| crystal | functional | remark | segregation energy from the Mo lattice interior, most stable bulk site as reference (negative = stable segregation) [eV] |
|---|---|---|---|
| Mg GB diffusion in bcc Mo (along the Σ3(111)[1-10] STGB) | GGA-PBEsol | the same calculation in r2SCAN missed its lab check | -0.50 |